1. amorphous In-Zn oxide (In:Zn = 2:1), O atom (bonded to 3 In; 2.78 Å from the defect) at an O vacancy holding one H (charge -1; as H on metal; the missing O was bonded to 2 In and 1 Zn; nearest metals In at 1.4 Å, In at 2.0 Å, Zn at 3.1 Å, Zn at 3.2 Å and In at 3.7 Å): r²SCAN (remark: not checked against measurements; a learned potential made the glass; metals trap two of the electrons, and in HSE06 such forms are almost never as stable as charge +1; includes a lasting rearrangement of the glass; without the cell's charged background, about 0.2 eV higher per unit of positive charge; with the core hole its sign may differ) initial-state ΔBE(O 1s) vs. the O mean in the defect-free film -0.20 eV, O 1s BE shift (initial state only, same atom, defective minus pristine) 0.20 eV
2. fluorine-passivated wurtzite ZnO(10-10) with 11.9 fluorine atoms per nm², ligand transfer F* + WCl6 → Cl* + WFCl5, which hands Cl to a top Zn atom (originally bonded to 4 F and 1 O), 1.34 nm² surface cell: rev-vdW-DF2//r2SCAN+rVV10 (remark: r2SCAN+rVV10 missed its lab check on barriers; the surface is metastable, as it has a lower form) E(TS) − E(adsorbed state) 0.60 eV, saddle-point energy relative to the separated reactants 0.18 eV, E_a,rev (from the adsorbed products) 0.82 eV, effective barrier including desorption, defined as the largest rise from any state to a later state 0.60 eV
3. 4H-SiC(0001) fully OH-covered, one OH per top Si atom, reaction O-H* + InMe3 → O-InMe2* + CH4 (first ligand exchange), 0.98 nm² supercell: rev-vdW-DF2//r2SCAN+rVV10 (remark: not checked against measurements; on the hexagonally stacked one of this polytype's two terraces) adsorption energy E_ads of the reactant (negative = exothermic) -0.55 eV, final-state energy with the by-product desorbed, referenced to the isolated reactants -1.55 eV, net energy change for adsorption plus surface reaction, starting from separated reactants and excluding product desorption -1.72 eV, E_des of the gas-phase product 0.17 eV
4. alpha-Al2O3 (R-3c), Ga on Al's site next to interstitial H, in its lowest form at each charge: HSE (remark: not checked against measurements) change in defect formation energy at -1.5% volumetric strain under hydrostatic deformation, charge state -1, Fermi level at the VBM 191 meV, change in defect formation energy at +1.5% volumetric strain under hydrostatic deformation, charge state -1, Fermi level at the VBM -189 meV, strain-induced shift in formation energy under -2% in-plane biaxial strain on (001), q = -1, E_F = E_VBM 650 meV, strain-induced shift in formation energy under +2% in-plane biaxial strain on (001), q = -1, E_F = E_VBM -839 meV, strain-induced shift in formation energy for the lowest-energy defect orientation, uniaxial stress along [100], -1% strain, q = -1, E_F = E_VBM 109 meV, strain-induced shift in formation energy for the lowest-energy defect orientation, uniaxial stress along [100], +1% strain, q = -1, E_F = E_VBM -152 meV
5. HNMe2 adsorbed on bare amorphous HfO2, coverage 0.84 per nm², intact: r2SCAN+rVV10 (remark: one small patch, and a learned potential made the glass) shortest N-Hf bond length between adsorbate and surface 2.31 Å, minimum H-bond length, adsorbate N-H···O (H···acceptor distance) 2.24 Å, largest C-N bond length change upon adsorption 0.026 Å, largest N-H bond length change upon adsorption 0.015 Å, largest C-H bond length change upon adsorption -0.010 Å
6. h-BN (P6_3/mmc), vacant N site complexed with a C-on-N substitution (Va_{N}–C_{N}), at the measured lattice, charge +1, spin 1/2, about Cs symmetry, nucleus: B with 1 N at 1.41 Å and 1 C at 1.51 Å, 1.51 Å from the atom with the most spin: DD-PBE0 on HSE06 geometries isotropic ¹¹B hyperfine coupling constant -22.3 MHz, b(¹¹B) (A∥ = a + 2b) -2.90 MHz, e²qQ/h for ¹¹B -4.02 MHz, net spin within the atom's Voronoi cell 0.062 electrons
7. in-plane Mg diffusion at the Al(111)/TiN(111) coincidence interface (Ti-terminated TiN), 13:12 surface unit cells, twist angle 16.1°, in-plane strain in TiN of -1.7% and -1.7%: GGA-PBEsol (remark: the same calculation in r2SCAN missed its lab check; an idealized interface) substitutional magnesium energy relative to the most stable magnesium state there 0.00 eV, energy difference between the substitutional Mg–vacancy pair on Al sites and the most stable state of Mg there 0.44 eV
8. non-crystalline La2Hf2O7, reaction La-O + H2O → La-OH + H-O of one molecule with one La-O bond, lowest among the bonds of this kind examined: PBE0-D3(BJ) on r2SCAN+rVV10 geometries (remark: the same calculation in r2SCAN+rVV10 missed its lab check on reaction energies; a learned potential made the glass; the search is unsure in glasses with a metal; the attacked bond doesn't fully break; the energy may include a settling of the glass) reaction energy ΔE referenced to the isolated molecule and the bare glass, negative if favorable -1.77 eV
9. clean germanium (001) surface with a 2×1 reconstruction, reaction SbH3(g) → SbH2* + H* (dissociative adsorption) at the two atoms of one dimer (bare Ge and bare Ge), 2.56 nm² surface cell: HSE06-D3(BJ)//r2SCAN+rVV10 (remark: not checked against measurements) E_ads before reaction (negative = bound) -1.01 eV, energy of the product relative to the separated reactants -2.09 eV
10. Si(110), with one F on each top Si atom, etch step (*Si)(*SiF)2SiF + Cl(g) → (*Si)(*SiF)SiClF + *SiF• (Cl• breaking the Si-Si chain bond), 1.25 nm² cell: r2SCAN+rVV10 (remark: other bonds change too; without the halogen atom's spin-orbit coupling) ΔE_ZPE for forming the product from the separated reactants 0.07 eV
11. amorphous In-Ga-Zn oxide (In:Ga:Zn = 2:3:1), Ga atom (bonded to 4 O at 1.84 to 1.91 Å), defect-free, quenched sample 8: r2SCAN with semicore states (remark: such values missed their lab check; a learned potential made the glass) NQCC C_Q for Ga-71 12.7 MHz
12. gaseous Mo(CO)4(N2), name: tetracarbonyl(dinitrogen)molybdenum: G0W0@ωB97X-D3(BJ)//ωB97X-D3(BJ) (remark: not checked against measurements) BE of occupied level 13 (levels counted from the highest, degeneracies grouped) 20.1 eV, BE of occupied level 14 (levels counted from the highest, degeneracies grouped) 33.9 eV, BE of occupied level 15 (levels counted from the highest, degeneracies grouped) 34.7 eV, BE of occupied level 16 (levels counted from the highest, degeneracies grouped) 35.2 eV